Simulation summary

We ran EAM (force field) on B2 CoAl (Pm-3m) (+3% biaxial strain in the (111) plane, other dimensions held) and found that its total energy per atom referenced to zero strain is 18.50 meV/atom and its mean in-plane stress (negative in compression) is 6.171 GPa.
When LiY<sub>2</sub>AuO<sub>2</sub>Te<sub>2</sub> (P-4m2, No. 115) (+1.6% uniaxial strain along [100]) is calculated with OFR2, the total energy per atom referenced to zero strain is 1.630 meV/atom and the σ (uniaxial, tension positive) is 1.840 GPa.
When MgHg<sub>4</sub>STe<sub>4</sub> (Imm2, No. 44) (-2% uniaxial strain along [001]) is calculated with N12, the total energy per atom referenced to zero strain is 0.911 meV/atom and the σ (uniaxial, tension positive) is -0.412 GPa.
We ran PBEsol on Sc<sub>3</sub>Al<sub>2</sub>N<sub>5</sub> (R-3m, No. 166) (+1% biaxial strain in the (0001) plane) and found that its total energy per atom referenced to zero strain is 3.353 meV/atom and its mean in-plane stress (negative in compression) is 5.274 GPa.
When Ga<sub>3</sub>AlPAs<sub>3</sub> (P3m1, No. 156) (-2% biaxial strain in the (0001) plane) is calculated with PBEsol, the total energy per atom referenced to zero strain is 9.843 meV/atom and the mean in-plane stress (negative in compression) is -3.692 GPa.
We ran r2SCAN on InGa<sub>2</sub>N<sub>3</sub> (Imm2, No. 44) (-1% biaxial strain in the (100) plane) and found that its total energy per atom referenced to zero strain is 3.107 meV/atom and its mean in-plane stress (negative in compression) is -3.743 GPa.
When Ag3CuCl4 (I-42m) (+2.4% biaxial strain in the (100) plane) is calculated with GFN1-xTB (tight binding), the total energy per atom referenced to zero strain is 1.981 meV/atom and the mean in-plane stress (negative in compression) is 0.538 GPa.
When InS (Pnnm, No. 58) (+1% biaxial strain in the (100) plane) is calculated with r²SCAN+rVV10, the total energy per atom referenced to zero strain is 0.939 meV/atom and the mean in-plane stress (negative in compression) is 0.648 GPa.
When ZnInAlS<sub>4</sub> (I-4, No. 82) (-1.5% biaxial strain in the (100) plane) is calculated with PET-OMat-S (machine-learned potential), the total energy per atom referenced to zero strain is 2.072 meV/atom and the mean in-plane stress (negative in compression) is -0.957 GPa.
When Ag<sub>2</sub>Ga<sub>2</sub>S<sub>3</sub>Te (C2, No. 5) (+1.5% biaxial strain in the (010) plane) is calculated with OFR2, the total energy per atom referenced to zero strain is 1.493 meV/atom and the mean in-plane stress (negative in compression) is 0.859 GPa.
When InGa<sub>2</sub>AlP<sub>4</sub> (P-4m2, No. 115) (-0.5% biaxial strain in the (001) plane) is calculated with PBEsol, the total energy per atom referenced to zero strain is 0.484 meV/atom and the mean in-plane stress (negative in compression) is -0.615 GPa.
We ran r2SCAN on α-cristobalite GeO<sub>2</sub> (P4<sub>1</sub>2<sub>1</sub>2, No. 92) (+3% biaxial strain in the (110) plane) and found that its total energy per atom referenced to zero strain is 3.611 meV/atom and its mean in-plane stress (negative in compression) is 1.286 GPa.
When BaZrO3 (I4/mcm) (+1.5% shear strain between [110] and [001]) is calculated with LDA, the total energy per atom referenced to zero strain is 0.714 meV/atom and the shearing stress (τ) is 1.169 GPa.
We ran PET-MAD-S 1.6+D3(BJ) (machine-learned potential) on Ga<sub>8</sub>TeSe<sub>7</sub> (P3m1, No. 156) (+0.75% uniaxial strain along [11-20]) and found that its total energy per atom referenced to zero strain is 0.385 meV/atom and its σ (uniaxial, tension positive) is 0.643 GPa.
When BeZn<sub>3</sub>S<sub>2</sub>Se<sub>2</sub> (Cmm2, No. 35) (+1% biaxial strain in the (001) plane) is calculated with PET-OMat-S (machine-learned potential), the total energy per atom referenced to zero strain is 1.193 meV/atom and the mean in-plane stress (negative in compression) is 0.931 GPa.
When Sr<sub>4</sub>Sc<sub>4</sub>In<sub>3</sub>Ga (I4mm, No. 107) (+2% uniaxial strain along [110], other dimensions held) is calculated with PET-OMat-S (machine-learned potential), the total energy per atom referenced to zero strain is 2.805 meV/atom and the σ (uniaxial, tension positive) is 1.361 GPa.